Calculated properties

[r2SCAN+rVV10] K2SrBr2Cl2 (space group C2/m): splitting of the top two valence bands = 0.00 eV
[r2SCAN meta-GGA] Sr3Sc2TeO9 (space group P-3m1, no. 164): splitting of the top two valence bands = 0.05 eV
[r2SCAN+rVV10] Cs2KCd2Cl7 (space group I4/mmm, no. 139): splitting of the top two valence bands = 0.01 eV
[r2SCAN+rVV10] Cs3RbK2H6 (space group C2/m, no. 12): splitting of the top two valence bands = 0.06 eV
[r2SCAN meta-GGA] Sr2CeCu2Se5 (space group C2/m): splitting of the top two valence bands = 0.00 eV
[r2SCAN+rVV10] TlPbBiCl6 (space group P-31c): splitting of the top two valence bands = 0.41 eV
[r2SCAN+rVV10] phosphorus(III) iodide (space group P-31m, no. 162): splitting of the top two valence bands = 0.03 eV
[r2SCAN meta-GGA] SmMg2H7 (space group P4_12_12, no. 92): splitting of the top two valence bands = 0.00 eV